Simulation summary

r²SCAN run on Mg4CuZn (I422, No. 97), (100) surface plane, film thickness 6.5 Å finished: specific surface energy = 1.05 J m⁻²
DD-RSH-CAM run on Rb2NaLiTe2 (P-4m2, No. 115), antimony replacing tellurium (Sb_Te), 1 out of 8 finished: calculated occupied-unoccupied gap = 1.477 eV, net magnetic moment of the simulation cell (spin only) = 1 μB, largest on-site spin moment = 0.490 μB
r²SCAN run on MgNbOsGa (F-43m), (110) surface, 6.6 Å film finished: mean nearest-neighbour (NN) spacing = 2.615 Å, geometric slab thickness excluding atomic radii = 5.933 Å, shortest nearest-neighbor distance = 2.557 Å
mTASK run on magnesium boron nitride (Mg3BN3) (P4/mmm, No. 123), (110) surface plane, film thickness 4.4 Å finished: ionization energy = 3.75 eV
GGA-PBEsol run on FePt2Cu (Pmmm, No. 47), ruthenium replacing iron (Ru_Fe), 1 out of 8 finished: ΔE_sub = 1.25 eV
mBEEF run on Hf2NbSe2Te4 (P3m1) finished: density of states within about 0.4 eV of the Fermi energy = 0.343 states/eV per atom
GGA-PBEsol run on MoPd3Se8 (R-3, No. 148) finished: ΔEf = -0.32 eV atom⁻¹
PET-OMat-S (machine-learned potential) run on Zr3Ni4Si4 (Immm) finished: bulk modulus B0 = 166 GPa